Computed values

At the HSE level, N_O-F complex near the a-Al2O3/a-InGaZnO4 interface (distance from interface 1 into the amorphous InGaZnO4: 0.2 Å) (remark: one site in one model; includes a wider rearrangement of the stack; an unsure charge correction; its depth differs with its charge; not checked against measurements) shows a binding energy versus interstitial F 6.3 Å into amorphous InGaZnO4, positive if bound, p-type limit with E_F at the a-InGaZnO4 VBM of 2.85 eV.